Relaxed structures from a DFT study of the gas-phase addition Mo((CH3)3CN)2(N(CH3)2)2 + BH3 → MoH(BH2NC(CH3)3)((CH3)3CN)(N(CH3)2)2

They can include metastable forms and fragments. Learned potentials proposed many of the starting structures.

A free molecule (1 B, 12 C, 33 H, 1 Mo and 4 N atoms, singlet), relaxed in ωB97X-D3(BJ):
51
pbc="F F F"
Mo -0.457 -0.574 0.091
B -1.323 -1.46 -2.261
H -1.642 -1.818 -3.359
H -1.661 -2.152 -1.312
N -0.598 -0.338 -1.925
C -0.102 0.742 -2.791
C -0.801 2.047 -2.391
H -0.428 2.889 -2.996
H -1.888 1.959 -2.542
H -0.627 2.267 -1.329
C -0.397 0.435 -4.263
H -1.479 0.351 -4.443
H -0.004 1.245 -4.896
H 0.076 -0.508 -4.575
C 1.415 0.868 -2.597
H 1.825 1.675 -3.225
H 1.914 -0.075 -2.871
H 1.651 1.092 -1.548
C -0.41 2.501 2.219
H -0.104 3.294 2.92
H -1.043 2.943 1.435
H -1.012 1.756 2.762
C 0.82 1.83 1.595
C 1.646 2.843 0.792
H 2.526 2.359 0.342
H 1.996 3.654 1.45
H 1.043 3.285 -0.015
C 1.686 1.173 2.679
H 1.097 0.439 3.248
H 2.068 1.934 3.377
H 2.545 0.653 2.227
N 0.351 0.788 0.706
C -3.018 -1.127 1.748
H -3.458 -2.016 2.239
H -3.225 -0.253 2.399
H -3.537 -0.973 0.794
N -1.597 -1.321 1.538
C -0.959 -1.734 2.779
H 0.105 -1.954 2.624
H -1.445 -2.64 3.19
H -1.035 -0.946 3.556
C 2.175 -2.009 0.308
H 2.584 -2.446 1.241
H 2.473 -0.953 0.257
H 2.654 -2.534 -0.541
N 0.731 -2.141 0.248
C 0.301 -3.522 0.285
H -0.783 -3.576 0.455
H 0.81 -4.079 1.095
H 0.53 -4.036 -0.669
H -1.99 0.161 -0.048

The reactants' complex (1 B, 12 C, 33 H, 1 Mo and 4 N atoms, singlet), relaxed in ωB97X-D3(BJ):
51
pbc="F F F"
Mo -0.238 -0.46 0.014
C 0.376 2.667 -2.03
H 0.267 3.667 -2.479
H 0.822 1.992 -2.777
H 1.067 2.739 -1.178
C -0.983 2.127 -1.567
C -1.577 3.023 -0.471
H -2.526 2.604 -0.105
H -0.887 3.094 0.383
H -1.763 4.037 -0.861
C -1.95 2.022 -2.756
H -2.918 1.614 -2.427
H -2.122 3.012 -3.207
H -1.536 1.355 -3.528
N -0.807 0.801 -1.021
C 1.926 1.885 1.884
H 1.482 2.503 1.088
H 1.157 1.712 2.652
H 2.761 2.443 2.337
C 2.417 0.549 1.311
C 3.437 0.78 0.187
H 4.321 1.315 0.569
H 3.764 -0.182 -0.236
H 2.986 1.374 -0.622
C 3.029 -0.314 2.424
H 3.355 -1.285 2.021
H 3.9 0.188 2.874
H 2.284 -0.498 3.214
N 1.29 -0.17 0.762
C 1.068 -3.004 -0.942
H 1.653 -2.765 -0.043
H 0.603 -4 -0.797
H 1.769 -3.094 -1.796
N 0.083 -1.973 -1.194
C -0.659 -2.194 -2.417
H 0.028 -2.278 -3.283
H -1.254 -3.128 -2.381
H -1.346 -1.358 -2.605
C -2.891 -1.9 0.433
H -3.256 -1.025 -0.12
H -2.668 -2.709 -0.28
H -3.689 -2.234 1.12
N -1.686 -1.541 1.188
C -1.134 -2.705 1.887
H -0.204 -2.423 2.397
H -0.922 -3.514 1.171
H -1.849 -3.073 2.644
B -1.781 -0.224 2.026
H -0.996 0.612 1.445
H -2.874 0.29 1.954
H -1.329 -0.357 3.139

An intermediate (1 B, 12 C, 33 H, 1 Mo and 4 N atoms, singlet), relaxed in ωB97X-D3(BJ):
51
pbc="F F F"
Mo -0.202 -0.797 -0.088
C 0.103 2.188 -2.546
H -0.151 3.093 -3.12
H 0.121 1.329 -3.234
H 1.111 2.314 -2.126
C -0.931 1.958 -1.434
C -0.95 3.138 -0.452
H -1.668 2.954 0.361
H 0.041 3.297 -0.004
H -1.246 4.061 -0.974
C -2.326 1.759 -2.047
H -3.068 1.535 -1.267
H -2.641 2.672 -2.576
H -2.318 0.927 -2.766
N -0.573 0.743 -0.733
C 3.187 -0.024 2.418
H 2.866 -0.706 3.217
H 3.862 -0.576 1.749
H 3.745 0.812 2.87
C 1.981 0.52 1.641
C 1.01 1.223 2.6
H 1.517 2.033 3.149
H 0.166 1.652 2.039
H 0.612 0.499 3.327
C 2.474 1.485 0.56
H 1.632 1.862 -0.032
H 2.995 2.343 1.015
H 3.171 0.972 -0.12
N 1.265 -0.598 1.008
C 1.246 -2.832 -1.793
H 1.826 -2.908 -0.865
H 0.914 -3.846 -2.082
H 1.909 -2.45 -2.592
N 0.101 -1.956 -1.613
C -0.693 -1.807 -2.818
H -0.124 -1.303 -3.623
H -1.006 -2.798 -3.195
H -1.604 -1.227 -2.617
C -2.211 -2.492 1.382
H -1.553 -3.268 0.973
H -2.125 -2.516 2.483
H -3.252 -2.751 1.112
N -1.878 -1.179 0.846
C -2.844 -0.183 1.275
H -2.571 0.81 0.902
H -2.891 -0.129 2.38
H -3.86 -0.431 0.912
B 1.257 -2.048 1.571
H 2.292 -2.642 1.328
H 0.9 -2.108 2.734
H 0.385 -2.604 0.862
